Calculated properties

Task: estimate the optB88-vdW//rev-vdW-DF2 result for an adlayer of acac on Si-terminated CoSi2(111) (1.49 nm² cell, acac: acetylacetonate) (remark: not checked against measurements; the surface itself rearranges; the thin slab's top layer has slid).
Answer: average formation energy per adsorbate at a coverage of 4.7 nm⁻², relative to gas-phase CH4, H2O and H2 4.50 eV and average formation energy per adsorbate at a coverage of 5.4 nm⁻², relative to gas-phase CH4, H2O and H2 4.74 eV

Q: What does r²SCAN+rVV10//rev-vdW-DF2 give for an adlayer of Me-amd on Ru(10-11) (0.93 nm² cell, Me-amd: N,N'-dimethylacetamidinate) (remark: not checked against measurements)?
A: The average formation energy per adsorbate at a coverage of 1.1 nm⁻², relative to gas-phase CH4, NH3 and H2 is 2.32 eV, the average formation energy per adsorbate at a coverage of 2.2 nm⁻², relative to gas-phase CH4, NH3 and H2 is 2.49 eV and the average formation energy per adsorbate at a coverage of 3.2 nm⁻², relative to gas-phase CH4, NH3 and H2 is 2.94 eV.

Q: What does optB88-vdW//rev-vdW-DF2 give for the OH adlayer on the Si-terminated C49-TiSi2(021) surface (a < c < b) (cell cross-section 1.36 nm^2) (remark: not checked against measurements)?
A: The average formation energy per adsorbate at a coverage of 0.7 nm⁻², relative to gas-phase H2O and H2 is -1.37 eV, the average formation energy per adsorbate at a coverage of 2.2 nm⁻², relative to gas-phase H2O and H2 is -1.34 eV, the average formation energy per adsorbate at a coverage of 3.7 nm⁻², relative to gas-phase H2O and H2 is -1.29 eV, the average formation energy per adsorbate at a coverage of 5.9 nm⁻², relative to gas-phase H2O and H2 is -1.24 eV and the average formation energy per adsorbate at a coverage of 7.4 nm⁻², relative to gas-phase H2O and H2 is -1.23 eV.

Task: estimate the optB88-vdW//rev-vdW-DF2 result for an adlayer of MoCp on Si-terminated hexagonal MoSi2(10-11) (cell cross-section 1.07 nm^2) (remark: not checked against measurements).
Answer: integral formation energy per adsorbate at 0.9 nm⁻², Mo(s)/CH4(g)/H2(g) references 4.26 eV, integral formation energy per adsorbate at 1.9 nm⁻², Mo(s)/CH4(g)/H2(g) references 4.31 eV and integral formation energy per adsorbate at 2.8 nm⁻², Mo(s)/CH4(g)/H2(g) references 4.36 eV

Task: estimate the rev-vdW-DF2 result for an adlayer of atomic Si on Si-terminated IrSi(011) (axes b < a < c) (1.57 nm² cell) (remark: not checked against measurements; lies above a mixture of thinner and denser layers in rev-vdW-DF2).
Answer: average formation energy per adsorbate at a coverage of 5.1 nm⁻², relative to gas-phase SiH4 and H2 -0.56 eV